First-principles data

## ZnGeBr<sub>6</sub>, sheet
PBE0@PBE results
electron affinity: 5.03 eV

## HfCrFe<sub>2</sub> (P4/mmm), -3.6% strain applied along the [001] axis
PW91 results
density of states within about 0.2 eV of the Fermi level: 1.260 states/eV per atom
mean Fermi velocity: 1.866 10⁵ m/s
energy relative to the unstrained cell: 11.93 meV/atom
uniaxial stress, positive in tension: -7.370 GPa

## KMgVF6 (Imma)
PBE+U results
largest spin moment on one atom: 1.900 μB

## NiCuAl<sub>2</sub> (P4/mmm), biaxially strained by +1% in the (100) plane
revPBE results
density of states within about 0.2 eV of the Fermi level: 0.223 states/eV per atom
mean Fermi velocity: 9.188 10⁵ m/s

## KNaCr2F8 (Immm)
DFT-PBEsol results
density: 3.057 g/cm³
mean distance to the nearest neighbour: 1.979 Å
lattice constant a: 6.164 Å
lattice constant b: 7.303 Å
lattice constant c: 7.677 Å
mean distance from the K site to its 4 nearest neighbours: 2.431 Å

## Cs<sub>2</sub>Cd<sub>2</sub>Cl<sub>3</sub>Br<sub>3</sub> (P-6m2), +3% biaxial strain parallel to (10-10), zero out-of-plane strain
DFT-PBE results
energy relative to the unstrained cell: 4.412 meV/atom
mean in-plane stress, positive in tension: 0.753 GPa

## ordered InSb<sub>0.25</sub>P<sub>0.75</sub> (P-43m)
GFN1-xTB (tight binding) results
Vickers hardness (empirical estimate): 2.359 GPa
longitudinal speed of sound in a polycrystal: 4.096 km/s
transverse speed of sound in a polycrystal: 1.775 km/s
elastic Debye temperature: 196.1 K

## FeSbAs (Pmn21), -0.5% biaxial strain in the (001) plane
DFT-PBE results
volume: 17.5 Å³ per atom